Relaxed structures from a DFT study of interstitial Rh in GaAs (F-43m)

They can include metastable forms and reference structures, such as a clean host or a free molecule. Learned potentials proposed many of the starting structures, and made any amorphous part.

A periodic cell (As108Ga108Rh, charge -1), relaxed in HSE06:
217
Lattice="0 0 -17.0037 17.0042 0 0 0 -17.0043 0" pbc="T T T"
Ga 2.826 -14.162 -16.993
Ga 14.147 -14.155 -16.99
Ga 0.011 -11.341 -16.993
Ga 5.679 -11.339 -16.992
Ga 2.832 -8.493 -16.993
Ga 0.017 -0.023 -16.987
Rh 0.42 -13.76 -16.584
As 7.081 -15.589 -15.589
As 12.737 -15.602 -15.591
As 4.265 -12.754 -15.591
As 9.918 -12.753 -15.587
As 1.416 -9.904 -15.588
As 7.092 -9.913 -15.583
As 12.74 -9.905 -15.582
As 4.257 -7.078 -15.583
As 9.913 -7.08 -15.587
As 15.584 -7.088 -15.589
As 1.416 -4.251 -15.588
As 7.091 -4.258 -15.588
As 12.745 -4.259 -15.587
As 4.268 -1.433 -15.585
As 9.91 -1.424 -15.587
As 15.571 -1.433 -15.591
As 1.467 -15.741 -15.537
As 15.436 -12.698 -15.55
Ga 0.011 -14.162 -14.178
Ga 5.677 -14.158 -14.173
Ga 11.339 -14.172 -14.172
Ga 2.816 -11.355 -14.188
Ga 8.507 -11.333 -14.166
Ga 0.011 -8.493 -14.172
Ga 5.664 -8.506 -14.165
Ga 11.327 -8.493 -14.172
Ga 2.837 -5.663 -14.167
Ga 8.501 -5.67 -14.168
Ga 14.171 -5.67 -14.171
Ga -0.002 -2.831 -14.172
Ga 5.679 -2.845 -14.173
Ga 11.334 -2.836 -14.171
Ga 8.499 0.001 -14.171
Ga 14.17 0 -14.176
Ga 14.137 -11.278 -14.105
Ga 2.898 -0.037 -14.106
As 9.917 -15.587 -12.753
As 15.59 -15.58 -12.773
As 4.241 -9.929 -12.763
As 7.084 -7.086 -12.751
As 12.751 -7.084 -12.752
As 9.918 -4.252 -12.751
As 15.587 -4.252 -12.753
As 7.086 -1.419 -12.752
As 12.752 -1.418 -12.755
As 4.274 -15.57 -12.73
As 1.413 -12.754 -12.739
As 12.736 -12.752 -12.735
As 7.091 -12.749 -12.747
As 9.92 -9.914 -12.748
As 15.605 -9.896 -12.728
As 1.421 -7.078 -12.747
As 4.255 -4.25 -12.749
As 1.419 -1.433 -12.736
Ga 16.996 -16.998 -11.35
Ga 2.831 -14.158 -11.327
Ga 8.503 -14.17 -11.334
Ga 14.175 -14.178 -11.347
Ga 0.012 -11.339 -11.325
Ga 5.665 -11.332 -11.339
Ga 11.326 -11.338 -11.324
Ga 2.839 -8.506 -11.34
Ga 8.502 -8.501 -11.334
Ga 14.171 -8.492 -11.325
Ga 0 -5.667 -11.334
Ga 5.669 -5.669 -11.335
Ga 11.337 -5.667 -11.335
Ga 2.831 -2.845 -11.325
Ga 8.503 -2.833 -11.335
Ga 14.17 -2.833 -11.338
Ga 5.678 0 -11.326
Ga 11.336 0 -11.338
As 1.415 -15.589 -9.923
As 7.092 -15.588 -9.912
As 12.752 -15.587 -9.921
As 9.912 -12.754 -9.913
As 15.584 -12.755 -9.921
As 4.257 -12.749 -9.913
As 1.421 -9.913 -9.912
As 7.084 -9.917 -9.92
As 12.752 -9.918 -9.917
As 4.253 -7.086 -9.92
As 9.92 -7.084 -9.918
As 15.587 -7.077 -9.91
As 1.416 -4.258 -9.913
As 7.086 -4.25 -9.918
As 12.753 -4.25 -9.918
As 4.252 -1.419 -9.918
As 9.92 -1.417 -9.918
As 15.587 -1.416 -9.923
Ga -0.001 -14.172 -8.504
Ga 5.67 -14.17 -8.501
Ga 11.334 -14.172 -8.505
Ga 2.838 -11.333 -8.497
Ga 8.502 -11.334 -8.502
Ga 14.171 -11.337 -8.503
Ga 0 -8.501 -8.5
Ga 5.67 -8.501 -8.502
Ga 11.338 -8.501 -8.5
Ga 2.836 -5.67 -8.503
Ga 8.503 -5.667 -8.501
Ga 14.17 -5.662 -8.496
Ga 5.669 -2.833 -8.501
Ga 11.338 -2.833 -8.501
Ga 17.002 -2.836 -8.506
Ga 2.833 0.001 -8.505
Ga 8.507 -0.001 -8.497
Ga 14.169 -0.002 -8.505
As 4.251 -15.587 -7.087
As 9.921 -15.589 -7.083
As 15.584 -15.59 -7.088
As 1.417 -12.753 -7.086
As 7.091 -12.754 -7.092
As 12.746 -12.753 -7.093
As 4.256 -9.915 -7.084
As 9.919 -9.917 -7.085
As 15.588 -9.92 -7.085
As 1.416 -7.08 -7.091
As 7.086 -7.084 -7.084
As 12.754 -7.084 -7.083
As 4.253 -4.252 -7.086
As 9.92 -4.25 -7.084
As 15.586 -4.247 -7.082
As 1.417 -1.424 -7.094
As 7.086 -1.417 -7.084
As 12.753 -1.418 -7.084
Ga 2.832 -14.172 -5.666
Ga 8.499 -14.172 -5.67
Ga 14.159 -14.171 -5.677
Ga -0.001 -11.34 -5.664
Ga 5.68 -11.338 -5.678
Ga 11.335 -11.337 -5.669
Ga 2.832 -8.494 -5.678
Ga 8.504 -8.501 -5.667
Ga 14.171 -8.504 -5.667
Ga 5.669 -5.667 -5.667
Ga 11.338 -5.668 -5.666
Ga 17.002 -5.672 -5.67
Ga 2.833 -2.836 -5.67
Ga 8.503 -2.833 -5.667
Ga 14.171 -2.83 -5.663
Ga 0 -0.01 -5.677
Ga 5.666 0 -5.668
Ga 11.34 0 -5.665
As 1.413 -15.602 -4.267
As 7.083 -15.587 -4.252
As 4.269 -12.752 -4.268
As 9.911 -12.753 -4.259
As 15.57 -12.757 -4.268
As 1.422 -9.905 -4.265
As 7.087 -9.918 -4.252
As 12.753 -9.921 -4.251
As 4.252 -7.084 -4.253
As 9.921 -7.084 -4.251
As 15.588 -7.088 -4.251
As 1.417 -4.259 -4.259
As 12.754 -4.251 -4.251
As 7.086 -4.25 -4.251
As 4.249 -1.418 -4.253
As 9.92 -1.418 -4.251
As 12.754 -15.591 -4.25
As 15.585 -1.414 -4.248
Ga 0.014 -14.155 -2.857
Ga 2.899 -11.278 -2.867
Ga 14.191 -16.983 -2.813
Ga 5.657 -14.177 -2.829
Ga 11.327 -14.171 -2.845
Ga 8.501 -11.337 -2.833
Ga 14.171 -11.342 -2.833
Ga 5.679 -8.492 -2.833
Ga 11.338 -8.504 -2.834
Ga 16.998 -8.516 -2.829
Ga 2.833 -5.67 -2.834
Ga 8.508 -5.662 -2.834
Ga 14.17 -5.673 -2.835
Ga 0 -2.844 -2.844
Ga 5.666 -2.833 -2.834
Ga 11.341 -2.83 -2.833
Ga 2.828 0 -2.834
Ga 8.499 -0.002 -2.836
As 1.454 -12.698 -1.568
As 4.231 -15.58 -1.414
As 9.916 -15.59 -1.421
As 15.612 -15.563 -1.392
As 7.083 -12.755 -1.42
As 12.736 -12.757 -1.434
As 4.276 -9.896 -1.4
As 9.919 -9.92 -1.416
As 15.592 -9.937 -1.412
As 1.415 -7.088 -1.42
As 7.094 -7.077 -1.418
As 12.753 -7.088 -1.416
As 4.251 -4.252 -1.417
As 15.584 -4.254 -1.42
As 9.923 -4.247 -1.418
As 1.413 -1.433 -1.433
As 7.081 -1.416 -1.417
As 12.756 -1.414 -1.419
Ga 5.654 -16.998 -0.008
Ga 8.501 -14.172 -0.001
Ga 11.34 -11.34 -0.001
Ga 8.504 -8.501 0
Ga 14.175 -8.516 -0.006
Ga -0.001 -5.671 -0.001
Ga 5.67 -5.667 0
Ga 11.334 -5.672 -0.002
Ga 2.831 -2.831 -0.002
Ga 8.498 -2.836 -0.003
Ga 14.16 -2.844 0
Ga 11.328 -0.01 0

A periodic cell (As108Ga108Rh, net moment 1 μB), relaxed in HSE06:
217
Lattice="0 0 -17.0037 17.0042 0 0 0 -17.0043 0" pbc="T T T"
Ga 11.357 -16.992 -16.997
Ga 14.155 -14.094 -16.986
Ga 0.006 -11.322 -16.998
Ga 11.318 -11.321 -17.001
Ga 2.849 -8.511 -17
Ga 14.166 -8.508 -16.999
Ga 0.013 -5.709 -16.991
Ga 14.103 -2.967 -16.935
As 1.412 -15.584 -15.591
As 7.083 -15.59 -15.587
As 12.758 -15.557 -15.591
As 4.251 -12.756 -15.586
As 9.913 -12.751 -15.586
As 15.592 -12.72 -15.564
As 1.425 -9.915 -15.579
As 7.079 -9.923 -15.584
As 12.747 -9.919 -15.581
As 4.255 -7.081 -15.585
As 9.903 -7.096 -15.581
As 15.589 -7.107 -15.573
As 1.414 -4.263 -15.59
As 7.086 -4.245 -15.587
As 4.244 -1.42 -15.592
As 9.925 -1.409 -15.59
As 15.566 -1.424 -15.603
As 12.699 -4.318 -15.532
Ga 14.163 -16.991 -14.187
Ga 5.668 -14.173 -14.169
Ga 11.333 -14.162 -14.166
Ga 17.001 -14.168 -14.169
Ga 2.836 -11.34 -14.167
Ga 8.499 -11.336 -14.167
Ga 14.168 -11.32 -14.15
Ga 0.004 -8.511 -14.154
Ga 5.667 -8.502 -14.168
Ga 11.332 -8.504 -14.165
Ga 2.837 -5.667 -14.167
Ga 8.496 -5.666 -14.168
Ga -0.001 -2.833 -14.191
Ga 5.665 -2.83 -14.171
Ga 11.319 -2.824 -14.152
Ga 2.829 -0.003 -14.174
Ga 8.503 0.001 -14.17
Ga 14.182 -5.697 -14.144
As 4.248 -15.589 -12.756
As 9.919 -15.585 -12.753
As 15.585 -15.589 -12.756
As 1.418 -12.756 -12.753
As 7.083 -12.755 -12.752
As 4.251 -9.919 -12.753
As 7.083 -7.085 -12.751
As 4.252 -4.248 -12.752
As 15.589 -4.244 -12.758
As 1.411 -1.42 -12.76
As 7.084 -1.416 -12.753
As 12.755 -1.409 -12.758
As 12.752 -12.75 -12.747
As 9.916 -9.921 -12.75
As 15.588 -9.915 -12.733
As 1.418 -7.081 -12.749
As 12.747 -7.096 -12.737
As 9.91 -4.252 -12.744
Ga 2.835 -14.173 -11.336
Ga 8.501 -14.17 -11.335
Ga 14.17 -14.174 -11.335
Ga 0.001 -11.344 -11.333
Ga 5.668 -11.337 -11.336
Ga 11.334 -11.336 -11.332
Ga 2.835 -8.502 -11.337
Ga 8.501 -8.502 -11.334
Ga 14.17 -8.502 -11.32
Ga 0.001 -5.66 -11.337
Ga 5.668 -5.667 -11.336
Ga 11.334 -5.667 -11.33
Ga 2.832 -2.831 -11.338
Ga 8.498 -2.832 -11.331
Ga 14.17 -2.83 -11.339
Ga -0.001 -0.001 -11.34
Ga 5.667 0.001 -11.337
Ga 11.336 0.001 -11.336
As 1.417 -15.59 -9.921
As 7.085 -15.587 -9.919
As 12.754 -15.59 -9.917
As 4.252 -12.755 -9.921
As 9.918 -12.755 -9.917
As 15.587 -12.76 -9.919
As 1.419 -9.923 -9.925
As 7.085 -9.92 -9.919
As 12.751 -9.922 -9.913
As 4.252 -7.085 -9.921
As 9.918 -7.085 -9.917
As 15.587 -7.074 -9.919
As 7.085 -4.252 -9.919
As 1.417 -4.245 -9.918
As 12.753 -4.246 -9.92
As 4.251 -1.416 -9.92
As 9.919 -1.416 -9.918
As 15.587 -1.416 -9.919
Ga 0.001 -14.175 -8.501
Ga 5.669 -14.17 -8.503
Ga 11.336 -14.173 -8.501
Ga 2.836 -11.336 -8.505
Ga 8.502 -11.337 -8.502
Ga 14.17 -11.343 -8.505
Ga 0.001 -8.503 -8.517
Ga 5.669 -8.502 -8.503
Ga 11.335 -8.502 -8.5
Ga 2.836 -5.666 -8.507
Ga 8.503 -5.667 -8.501
Ga 14.17 -5.66 -8.5
Ga 0.001 -2.83 -8.498
Ga 5.672 -2.832 -8.506
Ga 11.337 -2.831 -8.5
Ga 2.834 0.001 -8.501
Ga 8.503 0.001 -8.501
Ga 14.172 -0.001 -8.497
As 4.251 -15.585 -7.085
As 9.921 -15.589 -7.082
As 15.59 -15.59 -7.081
As 1.418 -12.751 -7.091
As 7.087 -12.755 -7.086
As 12.752 -12.755 -7.086
As 4.254 -9.921 -7.088
As 9.919 -9.919 -7.085
As 15.586 -9.916 -7.103
As 1.423 -7.096 -7.101
As 7.087 -7.085 -7.086
As 12.752 -7.081 -7.088
As 4.259 -4.252 -7.094
As 9.919 -4.249 -7.085
As 15.585 -4.244 -7.08
As 1.414 -1.409 -7.079
As 7.086 -1.416 -7.085
As 12.758 -1.421 -7.079
Ga 2.838 -14.162 -5.671
Ga 8.502 -14.173 -5.668
Ga 14.175 -14.166 -5.67
Ga 0.003 -11.321 -5.686
Ga 5.672 -11.336 -5.67
Ga 11.334 -11.339 -5.67
Ga 2.839 -8.504 -5.672
Ga 8.504 -8.502 -5.669
Ga 14.167 -8.51 -5.682
Ga 5.674 -5.667 -5.67
Ga 11.335 -5.667 -5.669
Ga 16.993 -5.696 -5.693
Ga 2.852 -2.825 -5.685
Ga 8.504 -2.831 -5.667
Ga 5.668 0.001 -5.668
Ga 11.339 -0.005 -5.665
Ga 0.007 -16.992 -5.648
Ga 14.17 -2.833 -5.647
As 7.087 -15.59 -4.25
As 12.752 -15.579 -4.253
As 4.257 -12.75 -4.252
As 9.918 -12.755 -4.252
As 15.583 -12.722 -4.272
As 1.423 -9.919 -4.257
As 7.091 -9.922 -4.254
As 12.746 -9.915 -4.258
As 4.267 -7.096 -4.257
As 9.916 -7.081 -4.252
As 15.586 -7.106 -4.264
As 1.471 -4.318 -4.305
As 7.084 -4.246 -4.251
As 1.413 -15.557 -4.246
As 12.757 -4.263 -4.247
As 4.246 -1.409 -4.249
As 9.925 -1.421 -4.246
As 15.603 -1.424 -4.236
Ga 0.068 -2.967 -2.902
Ga 2.816 -16.991 -2.841
Ga 14.196 -16.925 -2.808
Ga 5.668 -14.174 -2.834
Ga 11.334 -14.166 -2.829
Ga 0.018 -14.094 -2.849
Ga 2.854 -11.32 -2.836
Ga 8.499 -11.343 -2.834
Ga 14.166 -11.322 -2.838
Ga 0.005 -8.509 -2.838
Ga 5.684 -8.502 -2.834
Ga 11.322 -8.51 -2.837
Ga 2.86 -5.697 -2.822
Ga 8.504 -5.66 -2.834
Ga 14.16 -5.706 -2.844
Ga 5.665 -2.83 -2.834
Ga 11.358 -2.833 -2.834
Ga 8.507 -0.001 -2.832
As 4.247 -15.589 -1.419
As 9.924 -15.59 -1.414
As 15.586 -15.444 -1.418
As 7.085 -12.76 -1.417
As 1.439 -12.72 -1.412
As 12.732 -12.722 -1.421
As 4.27 -9.915 -1.416
As 9.901 -9.916 -1.418
As 15.587 -9.915 -1.417
As 1.431 -7.107 -1.416
As 7.085 -7.074 -1.417
As 12.74 -7.106 -1.418
As 15.589 -4.35 -1.415
As 4.246 -4.244 -1.415
As 9.924 -4.244 -1.419
Rh 15.565 -1.631 -1.439
As 1.4 -1.424 -1.438
As 7.085 -1.416 -1.417
As 12.768 -1.424 -1.401
Ga 16.971 -16.938 -0.033
Ga 2.835 -14.168 -0.003
Ga 8.503 -14.175 0.001
Ga 5.671 -11.345 0.001
Ga 8.487 -8.503 0.001
Ga 5.667 -5.66 0.001
Ga 11.311 -5.696 -0.011
Ga 2.813 -2.833 -0.001
Ga 8.506 -2.83 0.001
Ga 5.664 -0.001 -0.001

A periodic cell (As108Ga108Rh, charge +1, net moment 2 μB), relaxed in HSE06:
217
Lattice="0 0 -17.0037 17.0042 0 0 0 -17.0043 0" pbc="T T T"
Ga 11.335 -16.989 -16.988
Ga 8.499 -14.168 -17.001
Ga 14.155 -14.169 -16.988
Ga 11.334 -11.334 -17.001
Ga 2.836 -8.505 -17.001
Ga 0.016 -5.67 -16.988
Ga 5.671 -5.67 -17
Ga 2.836 -2.85 -16.988
Ga 0.078 -16.925 -16.926
Ga 14.091 -2.913 -16.925
As 7.084 -15.587 -15.587
As 12.742 -15.576 -15.576
As 15.586 -12.751 -15.589
As 4.259 -12.745 -15.583
As 9.916 -12.75 -15.587
As 1.418 -9.921 -15.586
As 7.085 -9.919 -15.586
As 12.753 -9.918 -15.587
As 4.254 -7.088 -15.586
As 9.911 -7.093 -15.583
As 15.589 -7.088 -15.588
As 1.429 -4.263 -15.575
As 7.086 -4.252 -15.586
As 4.254 -1.419 -15.588
As 9.917 -1.416 -15.589
As 15.587 -1.417 -15.582
As 1.468 -15.538 -15.536
As 12.703 -4.302 -15.536
Ga 8.5 -17.002 -14.168
Ga 14.155 -16.989 -14.169
Ga 5.672 -14.169 -14.168
Ga 11.324 -14.158 -14.158
Ga 2.836 -11.333 -14.168
Ga 8.501 -11.335 -14.168
Ga 14.168 -11.334 -14.168
Ga 0.003 -8.505 -14.168
Ga 5.67 -8.504 -14.167
Ga 11.335 -8.506 -14.168
Ga 2.847 -5.681 -14.157
Ga 8.499 -5.67 -14.168
Ga 0.016 -2.85 -14.168
Ga 5.671 -2.837 -14.167
Ga 16.993 -14.149 -14.148
Ga 14.183 -5.691 -14.147
Ga 11.315 -2.822 -14.148
Ga 2.856 -0.013 -14.148
As 9.916 -15.587 -12.75
As 15.586 -15.589 -12.751
As 7.085 -12.752 -12.752
As 12.753 -12.75 -12.75
As 4.252 -9.919 -12.752
As 9.918 -9.92 -12.752
As 15.587 -9.919 -12.753
As 7.085 -7.086 -12.752
As 15.589 -4.25 -12.75
As 1.415 -1.419 -12.751
As 7.085 -1.417 -12.753
As 12.755 -1.416 -12.751
As 4.259 -15.584 -12.745
As 1.42 -12.745 -12.745
As 1.417 -7.088 -12.75
As 12.75 -7.093 -12.745
As 4.254 -4.251 -12.75
As 9.911 -4.255 -12.745
Ga 11.334 -17.002 -11.333
Ga 2.836 -14.169 -11.332
Ga 8.5 -14.169 -11.334
Ga 14.168 -14.169 -11.333
Ga 0 -11.333 -11.332
Ga 5.669 -11.336 -11.335
Ga 11.335 -11.335 -11.334
Ga 2.836 -8.504 -11.334
Ga 8.502 -8.503 -11.335
Ga 14.171 -8.506 -11.332
Ga 0.003 -5.67 -11.333
Ga 5.67 -5.67 -11.334
Ga 11.335 -5.67 -11.332
Ga 2.836 -2.837 -11.333
Ga 8.499 -2.834 -11.332
Ga 14.17 -2.834 -11.333
Ga 0 0 -11.333
Ga 5.672 -0.001 -11.332
As 1.417 -15.587 -9.92
As 7.085 -15.586 -9.919
As 12.753 -15.587 -9.918
As 4.252 -12.752 -9.919
As 9.918 -12.752 -9.92
As 15.587 -12.753 -9.919
As 1.418 -9.919 -9.919
As 7.085 -9.919 -9.919
As 12.752 -9.919 -9.919
As 4.252 -7.086 -9.919
As 9.918 -7.086 -9.919
As 15.587 -7.085 -9.919
As 1.418 -4.252 -9.918
As 7.085 -4.252 -9.919
As 12.753 -4.251 -9.92
As 4.251 -1.417 -9.919
As 9.919 -1.417 -9.919
As 15.587 -1.417 -9.919
Ga 2.836 -17.002 -8.504
Ga 0.003 -14.168 -8.504
Ga 5.67 -14.169 -8.504
Ga 11.334 -14.168 -8.506
Ga 2.836 -11.335 -8.503
Ga 8.502 -11.336 -8.502
Ga 14.171 -11.332 -8.506
Ga 0 -8.506 -8.506
Ga 5.669 -8.503 -8.502
Ga 11.335 -8.504 -8.504
Ga 2.836 -5.67 -8.505
Ga 8.501 -5.67 -8.503
Ga 14.168 -5.67 -8.504
Ga 0 -2.834 -8.504
Ga 5.672 -2.834 -8.506
Ga 11.334 -2.837 -8.504
Ga 8.498 0 -8.506
Ga 14.17 0 -8.504
As 4.254 -15.587 -7.088
As 9.91 -15.583 -7.094
As 15.588 -15.589 -7.087
As 1.417 -12.75 -7.088
As 7.084 -12.752 -7.086
As 12.749 -12.744 -7.094
As 4.252 -9.92 -7.086
As 9.918 -9.918 -7.086
As 15.587 -9.919 -7.085
As 1.421 -7.093 -7.093
As 7.085 -7.086 -7.086
As 12.753 -7.088 -7.088
As 4.259 -4.255 -7.093
As 9.916 -4.251 -7.088
As 15.586 -4.249 -7.087
As 1.415 -1.416 -7.087
As 7.085 -1.417 -7.085
As 12.754 -1.418 -7.087
Ga 0.015 -16.989 -5.669
Ga 5.671 -17.002 -5.67
Ga 2.846 -14.158 -5.68
Ga 8.498 -14.168 -5.67
Ga 14.182 -14.148 -5.69
Ga 0.003 -11.334 -5.67
Ga 5.67 -11.335 -5.669
Ga 11.334 -11.333 -5.67
Ga 2.836 -8.506 -5.669
Ga 8.5 -8.504 -5.669
Ga 14.168 -8.505 -5.67
Ga 5.672 -5.67 -5.669
Ga 11.324 -5.68 -5.68
Ga 16.993 -5.69 -5.689
Ga 2.856 -2.823 -5.689
Ga 8.5 -2.837 -5.67
Ga 14.155 -2.85 -5.67
Ga 11.314 -0.012 -5.69
As 1.428 -15.576 -4.262
As 7.086 -15.587 -4.252
As 12.701 -15.535 -4.303
As 4.254 -12.75 -4.251
As 9.91 -12.744 -4.255
As 1.417 -9.918 -4.251
As 7.085 -9.919 -4.252
As 12.753 -9.92 -4.252
As 4.259 -7.093 -4.254
As 9.916 -7.088 -4.251
As 1.468 -4.302 -4.301
As 7.084 -4.251 -4.251
As 12.742 -4.262 -4.262
As 15.587 -1.417 -4.257
As 15.588 -12.751 -4.25
As 15.586 -7.087 -4.249
As 4.253 -1.416 -4.249
As 9.917 -1.418 -4.25
Ga 14.09 -16.925 -2.914
Ga 0.079 -2.913 -2.913
Ga 2.835 -16.989 -2.849
Ga 0.015 -14.169 -2.849
Ga 5.671 -14.169 -2.837
Ga 11.314 -14.148 -2.822
Ga 2.836 -11.334 -2.836
Ga 8.498 -11.332 -2.834
Ga 14.17 -11.334 -2.834
Ga 0 -8.505 -2.834
Ga 5.672 -8.506 -2.833
Ga 11.334 -8.505 -2.837
Ga 2.856 -5.69 -2.821
Ga 8.5 -5.67 -2.836
Ga 14.155 -5.669 -2.849
Ga 5.671 -2.834 -2.834
Ga 11.335 -2.849 -2.849
Ga 8.5 0 -2.834
As 4.253 -15.589 -1.418
As 9.917 -15.589 -1.416
As 15.587 -15.581 -1.417
As 1.415 -12.751 -1.418
As 7.085 -12.753 -1.417
As 12.754 -12.751 -1.416
As 4.251 -9.919 -1.417
As 9.919 -9.919 -1.417
As 15.587 -9.919 -1.417
As 1.415 -7.087 -1.415
As 7.085 -7.085 -1.417
As 12.755 -7.087 -1.418
As 15.587 -4.256 -1.417
As 4.254 -4.25 -1.415
As 9.917 -4.249 -1.418
As 1.422 -1.417 -1.417
As 7.085 -1.417 -1.417
As 12.747 -1.417 -1.417
Rh 15.584 -1.414 -1.42
Ga 2.856 -14.149 -0.012
Ga 0 -11.334 0
Ga 5.672 -11.333 0
Ga 8.499 -8.506 0
Ga 14.17 -8.505 0
Ga 11.315 -5.69 -0.012
Ga 8.5 -2.834 0
Ga 5.671 0 0
